Computed values

Task: estimate the DFT-r2SCAN result for D022 TiAl3 in I4/mmm (-2.4% uniaxial strain along [110]).
Answer: calculated energy band gap 0.00 eV
Measurements on unstrained TiAl3 (phase not stated) find a band gap of 0 eV (metallic, no gap).

Task: estimate the TPSS result for Nb<sub>2</sub>MoReS<sub>8</sub> in Pmm2 (+1.6% strain applied along the [100] axis).
Answer: calculated energy band gap 0.00 eV